Computed values

orthorhombic ZnCu₂SiTe₂S₂ [Fmm2, orthorhombic]; HSE06; computed E_gap: 1.0 eV
PbSb2O6-type CaSb2O6 [P-31m]; HSE06; computed E_gap: 4.9 eV [experiment: band gap = 3.6 eV (layered structure)]